Formula & Space group & Case & Method & Remark & Isotropic ¹⁷⁷Hf hyperfine coupling a [MHz] & Axial ¹⁷⁷Hf hyperfine coupling b (A∥ = a + 2b) [MHz] \\
\hline
monoclinic HfO$_2$ & P2$_1$/c & interstitial Ta (Ta$_{i}$), charge 0, spin 1/2, about C1 symmetry, nucleus: Hf with 7 O at 2.02 to 2.23 Å, 3.35 Å from the atom with the most spin & DD-PBE0 on HSE06 geometries & hardly checked against measurements for such a metal; the orbital term is left out, and may be large; the isotropic part lacks core polarization & 8.08 & 0.20 \\
HfSiO4 & I41/amd & Si on Hf's site, charge +1, spin 1/2, about C1 symmetry, nucleus: Hf with 8 O at 2.06 to 2.52 Å, 2.15 Å from the atom with the most spin & PBEsol on HSE06 geometries & a lower, rearranged state exists; the isotropic part lacks core polarization & -10.7 & 0.05 \\
HfZrO$_4$ & Pc & oxygen–zirconium divacancy (VO–VZr), polar orthorhombic phase, Hf and Zr in alternate (001) planes, charge -3, spin 1/2, on the O site with 1 Hf and 2 Zr at a mean 2.11 Å, about C1 symmetry, nucleus: Hf with 7 O at 2.03 to 2.28 Å, 3.5 Å from the atom with the most spin & DD-PBE0 on HSE06 geometries & the isotropic part lacks core polarization & 27.0 & 0.74 \\